Computed values

4H-SiC, vacancy–vacancy complex (V_C–V_C), 4H polytype, charge -1, spin 1/2, on the quasi-cubic site of C and the quasi-cubic site of C, about C1 symmetry, nucleus: C with 4 Si at 1.87 to 1.89 Å, 4.83 Å from the atom with the most spin by DD-PBE0 on HSE06 geometries -> isotropic ¹³C hyperfine coupling constant 24.5 MHz, b(¹³C) (where A∥ = a + 2b) 3.66 MHz, Voronoi spin population of the atom 0.041 electrons
C (Fd-3m), As on C's site next to a vacancy of C, charge 0, spin 1/2, about C2h symmetry, nucleus: C with 3 C at 1.51 to 1.54 Å and 1 As at 2.01 Å, with the most spin, mean of 4 alike by DD-PBE0 on HSE06 geometries -> isotropic ¹³C hyperfine coupling constant 54.4 MHz, b(¹³C) (where A∥ = a + 2b) 18.8 MHz, Voronoi spin population of the atom 0.160 electrons